formula, space group, system, method, remark, result
Hf2SnS5Se, "Cm, no. 8", "sheet, 1 monolayer", r2SCAN+D3(BJ), -, average nearest-neighbor distance 2.549 angstrom; separation of the outermost nuclei along the surface normal 3.212 angstrom; unit-cell parameter a 3.663 angstrom; b lattice parameter 19.12 angstrom
Mg2Pd5Al, Pbam, "(100) surface, 13.5 Å film", DFT (r2SCAN), -, average nearest-neighbor distance 2.576 angstrom; film thickness t from the outermost nuclear positions 12.56 angstrom; smallest interatomic separation 2.493 angstrom
Li3CeSb2, P-3m1, "(10-10) surface, 3.9 Å film", DFT (PBEsol), -, average nearest-neighbor distance 2.801 angstrom; film thickness t from the outermost nuclear positions 3.325 angstrom; smallest interatomic separation 2.697 angstrom
(101) Fe2PtAl3 surface, "P4/mmm, no. 123", 11.0-Å-thick slab, DFT (PBEsol), -, average nearest-neighbor distance 2.451 angstrom; film thickness t from the outermost nuclear positions 10.12 angstrom; smallest interatomic separation 2.367 angstrom
(11-20) Pb4SnSeTe4 surface, "R-3m, no. 166", 4.5-Å-thick slab, DFT (r2SCAN), -, average nearest-neighbor distance 2.948 angstrom; film thickness t from the outermost nuclear positions 2.247 angstrom; smallest interatomic separation 2.838 angstrom
(110) AuCu2Zn surface, "Pmmm, no. 47", 13.1-Å-thick slab, DFT (r2SCAN), -, average nearest-neighbor distance 2.588 angstrom; film thickness t from the outermost nuclear positions 11.17 angstrom; smallest interatomic separation 2.551 angstrom
(100) Ru2Ir3Co2 surface, "C2/m, no. 12", 13.0-Å-thick slab, DFT (r2SCAN), -, average nearest-neighbor distance 2.545 angstrom; film thickness t from the outermost nuclear positions 12.19 angstrom; smallest interatomic separation 2.486 angstrom
Y3InS, Cmcm, "(100) surface, 5.8 Å film", DFT (r2SCAN), -, average nearest-neighbor distance 2.751 angstrom; film thickness t from the outermost nuclear positions 4.196 angstrom; smallest interatomic separation 2.616 angstrom
(11-20) Ti2Co3Al2 surface, "R3m, no. 160", 4.1-Å-thick slab, DFT (r2SCAN), doubtful, average nearest-neighbor distance 2.387 angstrom; film thickness t from the outermost nuclear positions 2.905 angstrom; smallest interatomic separation 2.208 angstrom
In3Al2N4As, R3m, "(11-20) surface, 3.5 Å film", DFT (r2SCAN), -, average nearest-neighbor distance 1.952 angstrom; film thickness t from the outermost nuclear positions 3.118 angstrom; smallest interatomic separation 1.784 angstrom
(100) BaCuAlSi2 surface, "I-4m2, no. 119", 4.3-Å-thick slab, DFT (r2SCAN), -, average nearest-neighbor distance 2.590 angstrom; film thickness t from the outermost nuclear positions 2.945 angstrom; smallest interatomic separation 2.363 angstrom
(110) Y3Pd2Al surface, "P4/mmm, no. 123", 4.9-Å-thick slab, DFT (r2SCAN), -, average nearest-neighbor distance 2.818 angstrom; film thickness t from the outermost nuclear positions 2.668 angstrom; smallest interatomic separation 2.767 angstrom